{"formula": "gaseous SeEtF", "case": "name: ethylfluoroselenium", "xc": "G0W0@ωB97X-D3(BJ)//ωB97X-D3(BJ)", "binding energy of occupied level 1 counted down from the HOMO, degenerate levels counted once [eV]": 9.0, "binding energy of occupied level 2 counted down from the HOMO, degenerate levels counted once [eV]": 11.6, "binding energy of occupied level 3 counted down from the HOMO, degenerate levels counted once [eV]": 13.4, "binding energy of occupied level 4 counted down from the HOMO, degenerate levels counted once [eV]": 13.9, "binding energy of occupied level 5 counted down from the HOMO, degenerate levels counted once [eV]": 14.5, "binding energy of occupied level 6 counted down from the HOMO, degenerate levels counted once [eV]": 15.0}
{"formula": "gaseous MoOCl(NH2)", "case": "name: amidochlorooxomolybdenum", "xc": "G0W0@ωB97X-D3(BJ)//ωB97X-D3(BJ)", "remark": "not checked against measurements; a ground state's spin is unsure", "binding energy of occupied level 1 counted down from the HOMO, degenerate levels counted once [eV]": 8.4, "binding energy of occupied level 2 counted down from the HOMO, degenerate levels counted once [eV]": 9.2, "binding energy of occupied level 3 counted down from the HOMO, degenerate levels counted once [eV]": 10.7, "binding energy of occupied level 4 counted down from the HOMO, degenerate levels counted once [eV]": 11.2, "binding energy of occupied level 5 counted down from the HOMO, degenerate levels counted once [eV]": 11.6, "binding energy of occupied level 6 counted down from the HOMO, degenerate levels counted once [eV]": 11.6}
{"formula": "gaseous SiPh(OMe)2", "case": "name: dimethoxo(phenyl)silicon", "xc": "G0W0@ωB97X-D3(BJ)//ωB97X-D3(BJ)", "remark": "not checked against measurements", "binding energy of occupied level 1 counted down from the HOMO, degenerate levels counted once [eV]": 7.5, "binding energy of occupied level 2 counted down from the HOMO, degenerate levels counted once [eV]": 9.1, "binding energy of occupied level 3 counted down from the HOMO, degenerate levels counted once [eV]": 9.3, "binding energy of occupied level 4 counted down from the HOMO, degenerate levels counted once [eV]": 10.8, "binding energy of occupied level 5 counted down from the HOMO, degenerate levels counted once [eV]": 11.2, "binding energy of occupied level 6 counted down from the HOMO, degenerate levels counted once [eV]": 11.4}
{"formula": "gaseous C3H8", "case": "name: propane", "xc": "G0W0@ωB97X-D3(BJ)//ωB97X-D3(BJ)", "binding energy of occupied level 1 counted down from the HOMO, degenerate levels counted once [eV]": 12.2, "binding energy of occupied level 2 counted down from the HOMO, degenerate levels counted once [eV]": 12.3, "binding energy of occupied level 3 counted down from the HOMO, degenerate levels counted once [eV]": 13.8, "binding energy of occupied level 4 counted down from the HOMO, degenerate levels counted once [eV]": 14.2, "binding energy of occupied level 5 counted down from the HOMO, degenerate levels counted once [eV]": 15.4, "binding energy of occupied level 6 counted down from the HOMO, degenerate levels counted once [eV]": 16.0}
{"formula": "gaseous InCl3(OMe2)", "case": "name: trichloro(dimethyl ether)indium", "xc": "G0W0@ωB97X-D3(BJ)//ωB97X-D3(BJ)", "binding energy of occupied level 1 counted down from the HOMO, degenerate levels counted once [eV]": 11.4}
{"formula": "gaseous WHF", "case": "name: fluorohydridotungsten", "xc": "G0W0@ωB97X-D3(BJ)//ωB97X-D3(BJ)", "remark": "not checked against measurements", "binding energy of occupied level 1 counted down from the HOMO, degenerate levels counted once [eV]": 8.4, "binding energy of occupied level 2 counted down from the HOMO, degenerate levels counted once [eV]": 9.0, "binding energy of occupied level 3 counted down from the HOMO, degenerate levels counted once [eV]": 9.0, "binding energy of occupied level 4 counted down from the HOMO, degenerate levels counted once [eV]": 11.4, "binding energy of occupied level 5 counted down from the HOMO, degenerate levels counted once [eV]": 12.0, "binding energy of occupied level 6 counted down from the HOMO, degenerate levels counted once [eV]": 14.6}
{"formula": "gaseous Si(CF3)F", "case": "name: fluoro(trifluoromethyl)silicon", "xc": "G0W0@ωB97X-D3(BJ)//ωB97X-D3(BJ)", "binding energy of occupied level 1 counted down from the HOMO, degenerate levels counted once [eV]": 10.5, "binding energy of occupied level 2 counted down from the HOMO, degenerate levels counted once [eV]": 14.1, "binding energy of occupied level 3 counted down from the HOMO, degenerate levels counted once [eV]": 15.2, "binding energy of occupied level 4 counted down from the HOMO, degenerate levels counted once [eV]": 15.8, "binding energy of occupied level 5 counted down from the HOMO, degenerate levels counted once [eV]": 16.8, "binding energy of occupied level 6 counted down from the HOMO, degenerate levels counted once [eV]": 18.7}
{"formula": "gaseous CuCp(py)", "case": "name: (cyclopentadienyl)(pyridine)copper", "xc": "G0W0@ωB97X-D3(BJ)//ωB97X-D3(BJ)", "remark": "not checked against measurements", "binding energy of occupied level 1 counted down from the HOMO, degenerate levels counted once [eV]": 6.6, "binding energy of occupied level 2 counted down from the HOMO, degenerate levels counted once [eV]": 7.9, "binding energy of occupied level 3 counted down from the HOMO, degenerate levels counted once [eV]": 8.5, "binding energy of occupied level 4 counted down from the HOMO, degenerate levels counted once [eV]": 9.0, "binding energy of occupied level 5 counted down from the HOMO, degenerate levels counted once [eV]": 9.1, "binding energy of occupied level 6 counted down from the HOMO, degenerate levels counted once [eV]": 10.4}
{"formula": "gaseous [AlH3]2", "case": "name: aluminium trihydride dimer", "xc": "G0W0@ωB97X-D3(BJ)//ωB97X-D3(BJ)", "binding energy of occupied level 1 counted down from the HOMO, degenerate levels counted once [eV]": 11.5}
{"formula": "gaseous TiPh(OMe)3", "case": "name: trimethoxo(phenyl)titanium", "xc": "G0W0@ωB97X-D3(BJ)//ωB97X-D3(BJ)", "remark": "not checked against measurements", "binding energy of occupied level 1 counted down from the HOMO, degenerate levels counted once [eV]": 8.7, "binding energy of occupied level 2 counted down from the HOMO, degenerate levels counted once [eV]": 9.2, "binding energy of occupied level 3 counted down from the HOMO, degenerate levels counted once [eV]": 10.4, "binding energy of occupied level 4 counted down from the HOMO, degenerate levels counted once [eV]": 10.8, "binding energy of occupied level 5 counted down from the HOMO, degenerate levels counted once [eV]": 11.2, "binding energy of occupied level 6 counted down from the HOMO, degenerate levels counted once [eV]": 11.7}
{"formula": "gaseous PbI4", "case": "name: lead tetraiodide", "xc": "G0W0@ωB97X-D3(BJ)//ωB97X-D3(BJ)", "binding energy of occupied level 1 counted down from the HOMO, degenerate levels counted once [eV]": 10.0}
{"formula": "gaseous GeCl2(OH)2", "case": "name: dichlorodihydroxygermane", "xc": "G0W0@ωB97X-D3(BJ)//ωB97X-D3(BJ)", "binding energy of occupied level 1 counted down from the HOMO, degenerate levels counted once [eV]": 12.1, "binding energy of occupied level 2 counted down from the HOMO, degenerate levels counted once [eV]": 12.4, "binding energy of occupied level 3 counted down from the HOMO, degenerate levels counted once [eV]": 12.7, "binding energy of occupied level 4 counted down from the HOMO, degenerate levels counted once [eV]": 12.7, "binding energy of occupied level 5 counted down from the HOMO, degenerate levels counted once [eV]": 13.1, "binding energy of occupied level 6 counted down from the HOMO, degenerate levels counted once [eV]": 13.8}